chromium(III) oxide chloride, neutral chlorine vacancy defect (Vac_Cl) in a sheet, supercell of 24 atoms
functional: LDA
remark: doubtful
ionization potential: 5.4 eV

Sr3Ca4La (space group Im-3m)
functional: PBEsol
formation energy: 0.1 eV/atom

TiVP2S6 (space group C2), two-dimensional (2D) nanosheet, 2 ML
functional: LDA
remark: doubtful
density of states within about 0.2 eV of the Fermi level: 0.322 states/eV per atom
spin polarisation near the Fermi level: -97.23 %
largest spin moment on one atom: 2.094 μB

Re2AlB2 (space group Cmmm)
functional: PBEsol
volume: 11 Å³/atom

HfSe2, sheet, under +1% of biaxial strain in its plane
functional: HSE06
electron affinity: 4.8 eV

sodium metatantalate (space group R-3)
functional: PBE
remark: doubtful
hole mass (harmonic mean over directions): 2.502 m_e

TiVO4 (space group Cmmm), (010) face, 6.5 Å thin film
functional: PBEsol
density of states within about 0.2 eV of the Fermi level: 0.252 states/eV per atom
spin polarisation near the Fermi level: 98.01 %
largest spin moment on one atom: 0.724 μB

TaNb3O10 (space group P1)
functional: r2SCAN
hole mass (harmonic mean over directions): 4.075 m_e

Ti3Pt3GeSi2 (space group P3)
functional: PBE
lattice constant a: 6.498 Å
lattice constant c: 3.771 Å

calcite-type aluminium orthoborate, silicon at the boron position (Si_B), 1 of 8 replaced
functional: PBE
remark: doubtful
substitution energy: 3.4 eV

Ba2NaAgCu2O4 (space group P-1), neutral silver-on-barium antisite defect (Ag_Ba), 30-atom simulation cell, with respect to the elemental phases
functional: PBE
remark: doubtful
formation energy: 5.3 eV

Sn2Ge2Te3Se (space group Cm)
functional: PBE
volume: 30 Å³/atom

PbGeC2 (space group P3m1)
functional: r2SCAN
elastic constant C44: 76.45 GPa

yttrium orthoniobate (space group P2/c)
functional: r2SCAN
remark: doubtful: it includes the strain energy of another functional's geometry
formation energy: -3.4 eV/atom

VMoN2 (space group P63/mmc), (11-20) surface, 6.9 Å film
functional: PBE
remark: doubtful: it includes the strain energy of another functional's geometry
surface energy: 2.6 J/m2

fluorite-type strontium dichloride (space group Fm-3m), (110) face, 22.0 Å thin film
functional: SCAN
remark: doubtful: it includes the strain energy of another functional's geometry
surface energy: 0.3 J/m2